Compound  Space group  Case  Theory  E_f [eV]
Ga6 Mo1 Ti1  No. 123  neutral vacant gallium site, gallium chemical potential at its upper limit  r²SCAN  -0.29
Cu2 O11 Te2 W4  No. 68  neutral vacant oxygen site, oxygen chemical potential at its upper limit  r²SCAN  4.28
CdInGaGeN4  I-4  neutral Ga vacancy, Ga-rich  r²SCAN  7.36
TlYO3  Ibca  neutral O vacancy, O-rich  HSE06  2.66
ZnSiP2  P-4m2  neutral Zn vacancy, Zn-rich  r²SCAN  2.83
O9 P3 Ru1  No. 2  neutral vacant oxygen site, oxygen chemical potential at its upper limit  r²SCAN  3.44
Ba3 Hg1 Na2 Po2 Te2  No. 166  neutral vacant tellurium site, tellurium chemical potential at its upper limit  r2SCAN+rVV10  3.81
Ag1 As4 Ca2 Mg3  No. 164  neutral vacant calcium site, calcium chemical potential at its upper limit  r²SCAN  5.10
Bi1 Ca3 I3  No. 221  neutral vacant iodine site, iodine chemical potential at its upper limit  r2SCAN+rVV10  3.75
Bi2SeS2  R-3m  neutral Bi vacancy, Bi-rich  r2SCAN+rVV10  3.04
Al1 Lu1 Mg1 O6 Si1  No. 7  neutral vacant lutetium site, lutetium chemical potential at its upper limit  r²SCAN  13.60
C1 Sc1 Zr1  No. 216  neutral vacant carbon site, carbon chemical potential at its upper limit  r²SCAN  2.63
Al2 Co3 Fe1 Ta2  No. 224  neutral vacant iron site, iron chemical potential at its upper limit  r²SCAN  0.87
As2 In12 Mg5 P20 Sb2 Si5 Tl2  No. 5  neutral vacant magnesium site, magnesium chemical potential at its upper limit  r²SCAN  3.59
As2 O10 Sr1 V2  No. 19  neutral vacant arsenic site, arsenic chemical potential at its upper limit  r2SCAN+U  4.10
Ba1 Ge1 Ir1 Sn2  No. 107  neutral vacant barium site, barium chemical potential at its upper limit  r²SCAN  3.99
Co5 Pt4  No. 139  neutral vacant platinum site, platinum chemical potential at its upper limit  r²SCAN  1.68
Al1 N2 Nb1  No. 194  neutral vacant aluminum site, aluminum chemical potential at its upper limit  r²SCAN  2.83
LaBiO2S  I4mm  neutral S vacancy, S-rich  r2SCAN+rVV10  3.76
Hf1 Li2 Mg1 N4 Zr1  No. 160  neutral vacant nitrogen site, nitrogen chemical potential at its upper limit  r²SCAN  4.11
LaCu3Ni4O12  Im-3  neutral O vacancy, O-rich  r²SCAN  1.92
S23 Zn24  No. 8  neutral vacant zinc site, zinc chemical potential at its upper limit  r²SCAN  1.04
Ba2HgSe2  P42/mcm  neutral Se vacancy, Se-rich  r2SCAN+rVV10  3.89
Tl3HgRu4O14  R-3m  neutral O vacancy, O-rich  r²SCAN  0.74
La3AgSb2Te2  Cc  neutral Ag vacancy, Ag-rich  r2SCAN+rVV10  0.04
Mg4 N20 Re1 Ti15  No. 10  neutral vacant nitrogen site, nitrogen chemical potential at its upper limit  r²SCAN  0.51
Ni2 Pt3 Ti4  No. 65  neutral vacant nickel site, nickel chemical potential at its upper limit  r²SCAN  1.40
Li24Hf12AsN23  P31m  neutral N vacancy, N-rich  r²SCAN  4.29
Ga1 Rh2 Sc1  No. 225  neutral vacant gallium site, gallium chemical potential at its upper limit  r²SCAN  3.54
Cu4 Sn4 Zr3  No. 121  neutral vacant copper site, copper chemical potential at its upper limit  r²SCAN  1.26
C2 Nb4 Zn1  No. 194  neutral vacant carbon site, carbon chemical potential at its upper limit  r²SCAN  3.23
Li2ZrTeO6  R3  neutral O vacancy, O-rich  r²SCAN  3.12